First-principles data

Calculations on tetragonal (P42/nmc) HfO2 with La on 6.25% of the cation sites, Y on 6.25% of the cation sites and compensating vacancies on 3.12% of the O sites (stress-free, one quasi-random Hf28La2Y2O62 cell) with HSE06 (remark: the same calculation in r2SCAN+rVV10 missed its lab check; the tetragonal cell is distorted, and is tetragonal only on average) yield a one third of the trace of the static dielectric tensor at fixed strain of 32.3, a smallest principal static relative permittivity, strain-clamped of 21.9, a median principal value of the static relative permittivity tensor, constant strain of 34.4 and a highest principal static k value at fixed strain of 40.5. Calculations on L12 LaPb3 (after r2SCAN structural relaxation) with PBEsol yield a G/A (ballistic) across (001) of 0.708 ×10¹⁵ S/m², a G/A (ballistic) across (110) of 0.692 ×10¹⁵ S/m² and a G/A (ballistic) across (111) of 0.681 ×10¹⁵ S/m². Calculations on the gas-phase electron-impact dissociative ionization e + MgClI → MgI⁺ + Cl + 2e with PBE0-D3(BJ)//ωB97X-D3(BJ) (remark: not checked against measurements) yield a 0 K thermochemical threshold energy of 12.09 eV. With optB88-vdW//rev-vdW-DF2, we obtain for c-[CH(O)CH2CHCHCHCHCH2CH]* + O* → c-[C(O)CH2CHCHCHCHCH2CH]* + OH* on Cu(111) (remark: not checked against measurements) a reaction energy with each species adsorbed separately of -0.87 eV. Calculations on the reaction SiClN(C(CH3)(NCH3))(CH3)* → Me-amd* + SiCl* on Sc/Si-terminated ScSi(010) (axes c < a < b) (Me-amd: N,N'-dimethylacetamidinate) with harmonic transition-state theory on RPBE//rev-vdW-DF2 (remark: the program warned about an electronic state; a bond is so stretched that an adsorbate may be little more than its pieces; the barrier may be far too high, as the path may not begin at the reactant's lowest pose; no saddle was found on the path; further bonds break past the saddle) yield a log10(k_rev/s⁻¹) at 300 °C, per site at unit coverages of -5.0. With HSE06+rVV10 on r2SCAN+rVV10 geometries, we obtain for a single Na adatom on free-standing monolayer h-BN with one B monovacancy under 6% biaxial tensile strain (remark: the same calculation in r2SCAN+rVV10 missed its lab check) a maximum binding energy over all sites, relative to the free atom (positive = bound) of 3.77 eV, an ETS (through-sheet penetration, free atom = 0) of -2.25 eV, a most favorable site energy, adatom on the perfect sheet as reference of -3.63 eV and a transition-state energy for passing through the sheet, relative to an adatom on the pristine sheet of -2.11 eV. Calculations on the (433) twin/matrix interface in β-Sn with RPBE (remark: the same calculation in r2SCAN missed its lab check; a lower structure may exist; may depend on the cell's size; the boundary is a wide layer; sensitive to the k-points) yield a grain boundary energy of 0.172 J m-2. With r2SCAN+rVV10//rev-vdW-DF2, we obtain for the reaction Pt(CH3)2* → Pt(CH2)(CH3)* + H* on Pt(111) (remark: this method puts whole depositions too far uphill) a reaction energy with each species adsorbed separately of -0.51 eV.